r²SCAN+rVV10 run on monoclinic SrLaBi2S6 (strontium lanthanum bismuth sulfide) (P21/c, monoclinic), (001) face, terminated by Bi (out of BiS) over S, S (out of BiS) and Sr, from the bulk band edges finished: CBM depth below vacuum = 3.23 eV
HSE06 hybrid DFT run on tetragonal TiGeO4 (100) surface (I-4m2, tetragonal), terminated by TiGeO4 over TiGeO4, from the bulk band edges finished: CBM depth below vacuum = 4.17 eV
HSE06 hybrid DFT run on La2CoFeO6 (R-3), (10-14) surface, ending in 2 O over La2CoFeO2, from the bulk band edges finished: ionisation energy = 6.68 eV
r²SCAN+rVV10 run on monoclinic RhGeS3 (P21/m, monoclinic) finished: calculated energy band gap = 0.00 eV